Computed values

Task: estimate the PBEsol on r2SCAN geometries result for slip by 1/2[11̄0] on the (111) plane in elemental silicon (Fd3̄m) (in the shuffle set) (remark: not checked against measurements).
Answer: unstable stacking energy, atoms relaxed laterally as well as along the fault normal 1405 mJ/m²

Task: estimate the RPBE on r2SCAN geometries result for slip by 1/2[11̄0] on the (111) plane in hafnium(III) nitride (Fm3̄m) (remark: not checked against measurements).
Answer: unstable stacking-fault energy, relaxed only along the normal 1731 mJ/m²

Task: estimate the RPBE on r2SCAN geometries result for slip by 1/2[11̄1] on the (110) plane in columbium (Im3̄m) (under 3% tensile strain along the plane's normal, counting the work against that constant stress) (remark: not checked against measurements).
Answer: unstable stacking-fault energy, relaxed only along the normal 549 mJ/m²

Q: What does HSE06 on r2SCAN geometries give for slip by 1/2[1-10] on (111) in CdSe (F-43m) (in the glide set) (remark: not checked against measurements; the cell has little or no gap)?
A: The unstable stacking energy, atoms relaxed laterally as well as along the fault normal is 559 mJ/m².

Task: estimate the HSE06 on r2SCAN geometries result for slip by 1/3[1̄100] on the (0001) plane in carborundum (P6₃mc) (4H polytype, in the glide set, with 10×10²⁰ free holes per cm³) (remark: not checked against measurements).
Answer: unstable stacking-fault energy, relaxed only along the normal 2595 mJ/m² and γ-surface energy at the full slip vector, atoms relaxed only perpendicular to the slip plane 12.4 mJ/m²

Q: What does r²SCAN give for slip by 1/6[11-2] on (111) in InAs (F-43m) (in the glide set) (remark: not checked against measurements)?
A: The unstable stacking-fault energy, relaxed only along the normal is 1044 mJ/m², the normalized displacement at the GSFE curve maximum, with atoms relaxed only normal to the fault plane is 0.5, the theoretical shear strength from the maximum slope of the γ-surface slip path, with relaxation only perpendicular to the slip plane is 13.57 GPa and the γ-surface energy at the full slip vector, atoms relaxed only perpendicular to the slip plane is 33.9 mJ/m².

Q: What does r²SCAN give for slip by 1/6[112̄] on the (111) plane in aluminium antimonide (F4̄3m) (in the glide set, with 10×10²⁰ free electrons per cm³) (remark: not checked against measurements)?
A: The unstable stacking-fault energy, relaxed only along the normal is 1091 mJ/m², the normalized displacement at the GSFE curve maximum, with atoms relaxed only normal to the fault plane is 0.5, the theoretical shear strength from the maximum slope of the γ-surface slip path, with relaxation only perpendicular to the slip plane is 14.36 GPa and the γ-surface energy at the full slip vector, atoms relaxed only perpendicular to the slip plane is 21.2 mJ/m².

Q: What does PBEsol on r2SCAN geometries give for slip by 1/2[11̄0] on the (111) plane in cadmium(II) telluride (F4̄3m) (in the shuffle set, under 3% tensile strain along the plane's normal, counting the work against that constant stress) (remark: not checked against measurements)?
A: The unstable stacking energy, atoms relaxed laterally as well as along the fault normal is 438 mJ/m².

Q: What does PBEsol on r2SCAN geometries give for slip by 1/2[11̄1] on the (110) plane in moly disilicide (I4/mmm) (between atomic planes 2.20 Å apart, under 3% compressive strain along the plane's normal, counting the work against that constant stress) (remark: not checked against measurements)?
A: The unstable stacking-fault energy, relaxed only along the normal is 2608 mJ/m².

Q: What does HSE06 on r2SCAN geometries give for slip by 1/2[11̄0] on the (111) plane in zinc telluride (F4̄3m) (in the shuffle set, under 2% compressive biaxial strain in the plane) (remark: not checked against measurements)?
A: The unstable stacking-fault energy, relaxed only along the normal is 721 mJ/m².

Q: What does r²SCAN give for slip by 1/2[1-10] on (111) in ZnSe (F-43m) (in the shuffle set, under 3% compressive strain along the plane's normal, counting the work against that constant stress) (remark: not checked against measurements)?
A: The unstable stacking energy, atoms relaxed laterally as well as along the fault normal is 716 mJ/m² and the position of the unstable stacking fault as a fraction of the slip vector (normal and lateral relaxation) is 0.5.

Task: estimate the HSE06 on r2SCAN geometries result for slip by 1/2[11̄0] on the (111) plane in indium monophosphide (F4̄3m) (in the shuffle set, with 2×10²⁰ free electrons per cm³) (remark: not checked against measurements).
Answer: unstable stacking energy, atoms relaxed laterally as well as along the fault normal 911 mJ/m²

Q: What does r²SCAN give for slip by 1/2[11̄0] on the (110) plane in calcium difluoride (Fm3̄m) (between atomic planes 1.92 Å apart) (remark: not checked against measurements)?
A: The unstable stacking-fault energy, relaxed only along the normal is 1472 mJ/m², the normalized displacement at the GSFE curve maximum, with atoms relaxed only normal to the fault plane is 0.5 and the theoretical shear strength from the maximum slope of the γ-surface slip path, with relaxation only perpendicular to the slip plane is 16.19 GPa.

Task: estimate the RPBE on r2SCAN geometries result for slip by 1/6[112̄] on the (111) plane in Ni₃Ga (Pm3̄m) (between atomic planes 2.04 Å apart) (remark: not checked against measurements).
Answer: unstable stacking-fault energy, relaxed only along the normal 201 mJ/m² and γ-surface energy at the full slip vector, atoms relaxed only perpendicular to the slip plane 170 mJ/m²

Task: estimate the LDA on r2SCAN geometries result for slip by 1/2[11̄0] on the (111) plane in zinc monosulfide (F4̄3m) (in the shuffle set, under 2% tensile biaxial strain in the plane) (remark: not checked against measurements).
Answer: unstable stacking-fault energy, relaxed only along the normal 1031 mJ/m²

Task: estimate the LDA on r2SCAN geometries result for slip by 1/3[-12-10] on (10-10) in CdS (P63mc) (between atomic planes 2.40 Å apart) (remark: not checked against measurements).
Answer: unstable stacking energy, atoms relaxed laterally as well as along the fault normal 577 mJ/m²

Q: What does RPBE on r2SCAN geometries give for slip by 1/2[11̄1] on the (110) plane in cobalt monoaluminide (Pm3̄m) (under 2% compressive biaxial strain in the plane) (remark: not checked against measurements)?
A: The unstable stacking energy, atoms relaxed laterally as well as along the fault normal is 1155 mJ/m².

Task: estimate the HSE06 on r2SCAN geometries result for slip by 1/6[1̄1̄2] on the (111) plane in magnesium monoxide (Fm3̄m) (remark: not checked against measurements).
Answer: unstable stacking-fault energy, relaxed only along the normal 1672 mJ/m² and γ-surface energy at the full slip vector, atoms relaxed only perpendicular to the slip plane 1671 mJ/m²

Task: estimate the PBEsol on r2SCAN geometries result for slip on (011̄0) with slip vector [0001] in molybdenum monophosphide (P6̄m2) (remark: not checked against measurements).
Answer: unstable stacking-fault energy, relaxed only along the normal 2132 mJ/m²

Q: What does r²SCAN give for slip by 1/3[-12-10] on (10-10) in Ge (P63/mmc) (between atomic planes 1.15 Å apart, between its closer planes) (remark: not checked against measurements)?
A: The unstable stacking-fault energy, relaxed only along the normal is 1952 mJ/m², the normalized displacement at the GSFE curve maximum, with atoms relaxed only normal to the fault plane is 0.5 and the theoretical shear strength from the maximum slope of the γ-surface slip path, with relaxation only perpendicular to the slip plane is 27.59 GPa.

Q: What does LDA on r2SCAN geometries give for slip by 1/3[1̄21̄0] on the (101̄0) plane in osmium (P6₃/mmc) (under 2% tensile biaxial strain in the plane) (remark: not checked against measurements)?
A: The unstable stacking-fault energy, relaxed only along the normal is 1777 mJ/m².

Task: estimate the HSE06 on r2SCAN geometries result for slip by 1/3[1̄21̄0] on the (101̄0) plane in gallium monoarsenide (P6₃mc) (between atomic planes 2.31 Å apart) (remark: not checked against measurements).
Answer: unstable stacking-fault energy, relaxed only along the normal 1281 mJ/m²

Task: estimate the r²SCAN result for slip by 1/2[110] on the (001) plane in Pt₃Ti (Pm3̄m) (between atomic planes 1.96 Å apart) (remark: not checked against measurements).
Answer: unstable stacking-fault energy, relaxed only along the normal 900 mJ/m², normalized displacement at the GSFE curve maximum, with atoms relaxed only normal to the fault plane 0.45, theoretical shear strength from the maximum slope of the γ-surface slip path, with relaxation only perpendicular to the slip plane 13.57 GPa and γ-surface energy at the full slip vector, atoms relaxed only perpendicular to the slip plane -28.2 mJ/m²

Q: What does PBEsol on r2SCAN geometries give for slip on (011) with slip vector [100] in tungsten silicide (I4/mmm) (between atomic planes 1.00 Å apart, under 3% tensile strain along the plane's normal, counting the work against that constant stress) (remark: not checked against measurements)?
A: The unstable stacking-fault energy, relaxed only along the normal is 1578 mJ/m².